1. Cu3Ag (C2/m, No. 12), Pd substituting for Cu (next to 4 Ag and 8 Cu), 5.56% Pd: r2SCAN density of states within about 0.4 eV of the Fermi level 0.289 states/eV per atom
2. In4NP2As (P1, No. 1), Pb substituting for In (site 3 of 4), 1 in 16: HSE06 (remark: doubtful: the moment doesn't fit the electron count, so bands are partly filled on this k-mesh) calculated widest gap near the Fermi level 0.731 eV, calculated gap between filled and empty levels 0.000 eV, net spin moment of the cell 0.752 μB, largest spin moment on one atom 0.188 μB
3. (11-20) CuMgS2 surface (P3m1, No. 156), 7.6 Å film: PET-MAD-S 1.6 (machine-learned potential) surface energy 0.51 J/m2
4. Co14FeGe (P4/mmm, No. 123): r2SCAN density of states within about 0.4 eV of the Fermi level 0.785 states/eV per atom, spin polarisation near the Fermi level -65.80 %, largest spin moment on one atom 2.812 μB
5. Al3N2P (Cm, No. 8): PBEsol+D3 calculated gap between filled and empty levels 0.055 eV
6. (0 1 0) AlIn2As2Sb surface (Cm, No. 8), 8.6 Å film: PBEsol calculated smallest direct gap 1.100 eV
7. (1 0 0) Co2ZrY2 surface (Immm, No. 71), 5.6 Å film: r2SCAN mean distance to the nearest neighbour 2.599 Å, distance between the film's outermost nuclei 3.846 Å, shortest distance between two atoms 2.174 Å
8. Li4SSe (P4/mmm, No. 123), neutral S vacancy, 48-atom cell: r2SCAN mean outward shift of the defect site's first shell of neighbours 0.033 Å, largest shift of a host atom 0.033 Å
9. Ga2ZnAuSc4 (R-3m, No. 166), neutral Sc vacancy (next to 3 Au, 4 Ga and 1 Zn), 32-atom cell: r2SCAN mean outward shift of the defect site's first shell of neighbours 0.021 Å, largest shift of a host atom 0.393 Å
10. Nb6CN2, (10-10) slab, about 9 Å thick (on the ordered crystal's own axes): HSE06 density of states within about 0.2 eV of the Fermi level 0.488 states/eV per atom
11. ScCs2Cl5 (P4/mmm, No. 123), I substituting for Cl (6-fold site), 1 in 20: r2SCAN substitution energy 1.62 eV
12. Pt2CaO4 (P4_2/mmc, No. 131), Pb substituting for Pt, 1 in 8: r²SCAN+rVV10 density of states within about 0.4 eV of the Fermi level 0.614 states/eV per atom
13. PtNiF2 (R-3m): PET-OMat-S (machine-learned potential) lowest optical phonon at the zone centre (negative if imaginary) 12.91 cm⁻¹
14. Pd12Mo (Im-3, No. 204), neutral antisite Mo on the Pd sublattice, 26-atom cell: r2SCAN mean outward shift of the defect site's first shell of neighbours -0.032 Å, largest shift of a host atom 0.064 Å
15. CuSbSe (Pnma, No. 62), neutral antisite Sb on the Se sublattice, 24-atom cell, from the pure elements: PET-OMAD-S (machine-learned potential) formation energy 0.99 eV
16. (10-11) hexagonal diamond Si surface, 10.3 Å film, hydrogen-capped: r2SCAN electron affinity 3.70 eV
17. CaCsSbBr6 (P312, No. 149): HSE06 lattice constant a 7.453 Å, lattice constant c 8.096 Å
18. Ag2Cr3TaS8 (P2/m), neutral H interstitial, 28-atom cell, from the pure elements: BLYP (remark: not the ground state; doubtful: it includes the strain energy of another functional's geometry) formation energy 2.39 eV
19. Ga2VNb3C2 (P3m1, No. 156), Ge substituting for Ga (next to 6 Ga, 3 Nb and 3 V), 1 in 8: HSE06 density of states within about 0.4 eV of the Fermi level 0.343 states/eV per atom
20. Fe4TaHf (F-43m, No. 216): MACE-MPA-0 (machine-learned potential) shear modulus (Hill average) 68.03 GPa, Young's modulus (Hill average) 181.3 GPa, elastic constant C11 254.3 GPa, elastic constant C12 144.1 GPa, elastic constant C44 78.30 GPa, Poisson's ratio (Hill average) 0.333
21. (1 1 0) Ti2ZrC3 surface (I4/mmm, No. 139), 8.9 Å film: PBEsol surface energy 1.71 J/m2
22. Zn5Cd5S8Se2 (Cm, No. 8), neutral Se vacancy (site 2 of 2), 40-atom cell: r2SCAN mean outward shift of the defect site's first shell of neighbours -0.257 Å, largest shift of a host atom 0.664 Å
23. Mn23C6 (Fm-3m, No. 225): LDA density of states within about 0.4 eV of the Fermi level 1.325 states/eV per atom, spin polarisation near the Fermi level 2.09 %, largest spin moment on one atom 0.597 μB
24. (0 1 0) Ag2Ca3Ge4 surface (C2/m, No. 12), 4.4 Å film: BEEF-vdW work function 3.63 eV
25. Zn3SSeTe (Imm2), (100) surface, 10.1 Å film: r²SCAN+D3(BJ) surface energy 0.52 J/m2
26. Ta2Ti2C3 (P-1, No. 2), Sc substituting for Ta, 1 in 8: r2SCAN density of states within about 0.4 eV of the Fermi level 0.309 states/eV per atom
27. CuAg7 (Cmmm, No. 65), neutral Ag vacancy (next to 12 Ag), 32-atom cell: r²SCAN+D3(BJ)-ATM (remark: doubtful) density of states within about 0.4 eV of the Fermi level 0.245 states/eV per atom
28. (1 0 1) AgRh2Y3 surface (P4/mmm, No. 123), 9.7 Å film: PBEsol work function 3.44 eV
29. NiV (Pnma, No. 62): PBEsol density of states within about 0.4 eV of the Fermi level 1.034 states/eV per atom
30. V3Mn2Co (P4/mmm), (110) surface, 8.1 Å film: GAM (remark: doubtful) density of states within about 0.2 eV of the Fermi level 1.168 states/eV per atom, spin polarisation near the Fermi level -14.35 %, largest spin moment on one atom 2.446 μB
31. CuAg5 (P-3m1, No. 164), Mn substituting for Cu, 1 in 4: r2SCAN (remark: doubtful) substitution energy -0.28 eV
32. (0 0 1) SnGe2 surface (Imma, No. 74), 6.0 Å film, hydrogen-capped: r2SCAN distance between the film's outermost nuclei other than H 5.912 Å, shortest distance between two atoms other than H 2.462 Å